Simulation summary

Q: What does DFT-r2SCAN give for monoclinic Mg₂SSe in Cm?
A: The computed widest gap near the Fermi level is 3.593 eV and the computed gap between filled and empty levels is 3.593 eV.

Q: What does PBE0+D3(BJ)-ATM give for a Vac_O[0] center (next to 3 Al and 1 Cu) in trigonal AlCu₂InO₄ in P3̄m1 (32-atom cell)?
A: The computed widest gap near the Fermi level is 2.188 eV and the computed gap between filled and empty levels is 2.188 eV.

Q: What does DFT-PBEsol give for an Al_P[0] center (site 2 of 2) in orthorhombic Al₆P₂AsSb₃ in Pmm2 (24-atom cell) (remark: doubtful: the moment doesn't fit the electron count, so bands are partly filled on this k-mesh)?
A: The computed widest gap near the Fermi level is 0.572 eV and the computed gap between filled and empty levels is 0.000 eV.

Q: What does DFT-PBE give for a Vac_S[0] center (site 3 of 3) in trigonal Cd₆S₃SeTe₂ in P3m1 (36-atom cell)?
A: The computed widest gap near the Fermi level is 0.270 eV and the computed gap between filled and empty levels is 0.270 eV.